Computed values

As measured, GeTe (R3m) has a formation enthalpy of -7.8 kcal/mol (298 K). Within r²SCAN+rVV10, GeTe (P213) is found to have an E_f of -0.02 eV atom⁻¹.
Within DFT (r2SCAN), MgNb2Co3Sb3 (magnesium niobium cobalt antimonide) (Imm2) is found to have an E_f of -0.40 eV atom⁻¹.
Within r²SCANh, PbCu2SiSe4 (P3121) is found to have an E_f of -0.46 eV atom⁻¹.
Bi8Sn2CuIr4Co5Zr10 (P2) was studied in DFT (r2SCAN), where its E_f equals -0.57 eV atom⁻¹.
Within DFT (r2SCAN), MoOs3Si4 (R3) is found to have an E_f of -0.35 eV atom⁻¹.
Within DFT (r2SCAN), Zn3Hg3Rb4Ge2Se12 (C2/c) is found to have an E_f of -0.79 eV atom⁻¹.
InGeTe (R-3m) was studied in r²SCAN+rVV10, where its E_f equals -0.25 eV atom⁻¹.
Within DFT (r2SCAN), CoZn (Pmma) is found to have an E_f of 0.03 eV atom⁻¹.
Within vdW-DF3-opt2, Ba3Pt3Al2 (P-62m) is found to have an E_f of -0.76 eV atom⁻¹.
full-Heusler TiFe2Ge (Fm-3m) was studied in DFT (r2SCAN), where its E_f equals -0.29 eV atom⁻¹.
Co5Mn3TaHfSb5 (Imm2) was studied in DFT (r2SCAN), where its E_f equals -0.28 eV atom⁻¹.
CaPd4As2 (calcium palladium arsenide) (P42/mnm) was studied in DFT (r2SCAN), where its E_f equals -0.71 eV atom⁻¹.
Within r²SCAN+U, MnFe2O5 (manganese iron oxide) (C2/c) is found to have an E_f of -1.69 eV atom⁻¹.
Ba2Pr3As4Br (R-3m) was studied in r²SCAN+rVV10, where its E_f equals -1.79 eV atom⁻¹.
Within DFT (r2SCAN), AlZnAsTe (Pmn21) is found to have an E_f of -0.56 eV atom⁻¹.
Within r²SCAN+U, MgCo2V2O8 (magnesium cobalt vanadium oxide) (C2/m) is found to have an E_f of -2.19 eV atom⁻¹.
Within DFT (r2SCAN), 2H-TaSe2 (P63/mmc) is found to have an E_f of -0.94 eV atom⁻¹.
Sr2HgS3 (strontium mercury sulfide) (I4/mmm) was studied in r²SCAN+rVV10, where its E_f equals -1.63 eV atom⁻¹.
Within vdW-DF3-opt2, La2Ge3Te5Se5 (Pmn21) is found to have an E_f of -0.75 eV atom⁻¹.
LiMg2AlS4 (lithium magnesium aluminum sulfide) (I-4) was studied in DFT (r2SCAN), where its E_f equals -1.55 eV atom⁻¹.
Within r²SCAN+rVV10, CdP2 (cadmium phosphide) (Cmc21) is found to have an E_f of -0.07 eV atom⁻¹.
TiPtSi (titanium platinum silicide) (Pnma) (NM calculation) was studied in hybrid DFT (HSE06), where its E_f equals -1.12 eV atom⁻¹.
the Ca-Cd-Zn compound Ca2Cd9Zn8 (R-3m) was studied in DFT (r2SCAN), where its E_f equals -0.09 eV atom⁻¹.
Experimentally, NbO2 (P42/mnm) has a formation enthalpy of -797 kJ/mol (rutile type). Within DFT (r2SCAN), rutile NbO2 is found to have an E_f of -2.74 eV atom⁻¹.